DFT results

We ran r²SCAN on HSE06 geometries on the Al<sub>Si</sub>–C<sub>Si</sub> complex in 3C-SiC [F-43m, No. 216] (3C polytype, charge 0, spin 1/2, about Cs symmetry, nucleus: C with 3 Si at 1.85 to 1.87 Å and 1 Al at 1.95 Å, 3.27 Å from the atom with the most spin, mean of 2 alike) and found that its atomic spin population (Voronoi partitioning) is 0.053 electrons. When the Na<sub>Mg</sub>–Ti<sub>Mg</sub> complex in MgO [Fm-3m, No. 225] (charge -1, spin 1, about C2v symmetry, nucleus: O with 5 Mg at 2.07 to 2.13 Å and 1 Ti at 2.17 Å, 2.17 Å from the atom with the most spin, mean of 2 alike) is calculated with PBEsol on HSE06 geometries (remark: the sign means little, as η is near 1), the ¹⁷O quadrupolar coupling constant C<sub>Q</sub> is -0.40 MHz. When C on As's site next to Sn on In's site in CuAu-I ordered InGaAs2 [P-4m2] (In and Ga in alternate (001) planes (the real alloy is mostly random), charge 0, Cs symmetry, local vibrational mode: the 3rd highest of 3, mainly a stretch of In-C) is calculated with RPBE at r²SCAN's lattice, the harmonic wavenumber for a supercell of 64 lattice sites with single-k-point sampling is 486 cm⁻¹. We ran rev-vdW-DF2 on Al(N(CH3)2)3 adsorbed on Al-terminated RuAl(100) precovered with 16.1 O per nm² (slab cell with a surface area of 1.61 nm²) (remark: the surface itself rearranges; the layer rearranges into a lower form than its reference; may include a further rebuilding of the surface) and found that its net QTAIM charge on the adsorbate is 0.07 e, its ΔWF on adsorption is -0.96 eV and its highest harmonic wavenumber of the adsorbate is 3056 cm⁻¹. When the point defect Ag<sub>In</sub> in c-In<sub>2</sub>O<sub>3</sub> (In site surrounded by 6 O atoms averaging 2.19 Å away, m<sub>tot</sub>(q = +1) = 1 μB, m<sub>tot</sub>(q = 0) = 0 μB, q = +1 not in its ground-state configuration) is calculated with HISS (remark: such values missed their lab check), the vertical PL energy, conduction band electron captured by the defect at q = +1 is 1.47 eV and the optical ionization energy (vertical) for electron detrapping from charge 0 is 3.43 eV. When an O atom (bonded to 4 Zn; 3.94 Å from the defect) at an O vacancy holding two H (charge +2; as one H on metal and a hydroxyl; the missing O was bonded to 2 In and 2 Zn; nearest metals Zn at 1.9 Å, In at 2.2 Å, In at 2.5 Å, Zn at 2.6 Å and Ga at 3.3 Å) in In-Ga-Zn oxide (amorphous, 1:1:2 metal atomic ratio) is calculated with HSE06 on r²SCAN geometries (remark: such values missed their lab check; a learned potential made the glass; the sign means little, as η is near 1), the ¹⁷O C_Q is -1.99 MHz. We ran HSE06 on the C<sub>O</sub>–Si<sub>Hf</sub> complex in monoclinic HfO<sub>2</sub> [P2<sub>1</sub>/c, No. 14] (oxygen site having 4 hafnium neighbours, mean distance 2.20 Å, excess of spin-up over spin-down worth 1 μB at charge -1 and 0 μB at charge -2) (remark: one charge is never the lowest (negative U); such energies were too low in their lab check) and found that its vertical PL energy, conduction band electron captured by the defect at q = -1 is 1.26 eV and its optical ionization energy (vertical) for electron detrapping from charge -2 is 3.42 eV. When an O atom (bonded to 3 Ga; 3.26 Å from the defect) at an O vacancy holding one H (charge +1; as H on metal; the missing O was bonded to 1 In and 2 Ga; nearest metals Ga at 2.0 Å, In at 2.1 Å, Ga at 3.0 Å, Ga at 3.1 Å and Ga at 3.6 Å) in amorphous oxide of In and Ga in the atomic ratio 1:5 is calculated with r²SCAN (remark: not checked against measurements; a learned potential made the glass; without the cell's charged background, about 0.2 eV higher per unit of positive charge; with the core hole its sign may differ), the initial-state O 1s binding energy relative to the average for oxygen in the defect-free film is 0.04 eV and the initial-state oxygen 1s core-electron binding energy minus that of the same atom without the defect is -0.01 eV. When H interstitial near the nitrided SiO<sub>2</sub>/4H-SiC interface on the polar (0001) and (000-1) faces (SiO<sub>2</sub>/C-face 4H-SiC(000-1) after nitridation, within the amorphous SiO<sub>2</sub> layer 0.3 Å from interface 2, q = +1: bound to 1 N, q = -1: bound to 1 C) is calculated with r²SCAN (remark: one site in one model; shallow levels aren't counted; includes a wider rearrangement of the stack; its rebonding leaves an atom further out short of a bond), the favoured charge state with the Fermi energy at the 4H-SiC VBM is 1 e and the thermodynamically stable charge state with the Fermi level at the 4H-SiC CBM is -1 e. We ran rev-vdW-DF2 on the reaction Al(CH3)Cl* → AlCl* + CH3* on Al/Cu-terminated η2-CuAl(001) (axes b < c < a) (remark: this method missed its lab check) and found that its forward barrier E<sub>a</sub>,fwd, referenced to the adsorbed reactant is 0.69 eV. When the point defect Ni<sub>i</sub> in zinc-blende GaAs (energetically preferred configuration in each charge state) is calculated with HSE06, the lowest principal value of the elastic dipole tensor for q = +1, E<sub>F</sub> = E<sub>VBM</sub> (positive = expansive) is 1.9 eV, the elastic dipole P<sub>mid</sub> (intermediate eigenvalue, positive for outward expansion of the crystal), charge +1, E<sub>F</sub> = VBM is 4.1 eV and the largest principal value of the elastic dipole tensor in charge state +1 with the Fermi level at the VBM (positive for lattice expansion) is 4.1 eV. We ran RPBE//rev-vdW-DF2 on H abstraction from the hfac ligand, Ir(hfac)(CO)<sub>2</sub>* → Ir(CF<sub>3</sub>C(O)CC(CF<sub>3</sub>)O)(CO)<sub>2</sub>* + H*, on O-covered Ir(211) (7.7 nm⁻²) (1.82 nm² cell, hfac: hexafluoroacetylacetonate) (remark: the barrier may be far too high, as the path may not begin at the reactant's lowest pose; it binds differently on the clean surface) and found that its E<sub>TS</sub>(covered) − E<sub>TS</sub>(clean), both relative to the gas phase is 4.85 eV. When a Zn atom (bonded to 4 O; 3.30 Å from the defect) at an O vacancy holding one H (charge +1; as H on metal; the missing O was bonded to 3 In and 2 Zn; nearest metals Zn at 1.9 Å, In at 2.1 Å, In at 2.5 Å, In at 2.7 Å and Zn at 2.7 Å) in amorphous oxide of In and Zn in the atomic ratio 1:2 is calculated with r²SCAN (remark: such values missed their lab check; a learned potential made the glass), the ⁶⁷Zn quadrupolar coupling constant C_Q is -8.8 MHz and the electric-field-gradient (EFG) asymmetry η is 0.64. We ran LAK on r²SCAN geometries on a Ga atom (bonded to 4 O at 1.82 to 1.85 Å) in In-Ga-Zn oxide (amorphous, 2:3:1 metal atomic ratio) (pristine, quenched model 4) (remark: such values missed their lab check; a learned potential made the glass) and found that its ⁷¹Ga quadrupole coupling C_Q (eQV_zz/h) is -5.3 MHz. We ran rev-vdW-DF2 on the transition state for diffusion of P into the TiN(100) surface (1.4 phosphorus atoms per square nanometre, between its most stable site on the surface and its most stable site 2.15 to 4.3 Å down) (remark: the saddle leads to a state with a displaced host atom) and found that its lower of the two P vibrational frequencies perpendicular to the path (host atoms fixed) is 357 cm⁻¹ and its ν<sub>⊥</sub>(P) (higher of two modes perpendicular to the path, fixed host) is 621 cm⁻¹. We ran HSE06 on a Ge dangling bond (backed by three Si) near the interface of SiO2 on relaxed Si0.75Ge0.25(001) (0.5 Å into the Si0.75Ge0.25 from interface 2, total charge +1, reaction: Ge-H → bare Ge + H in a nearby bond) (remark: one path at one site in one model; the products have a lower arrangement; this method missed its lab check) and found that its E<sub>a</sub>,rev is 0.55 eV.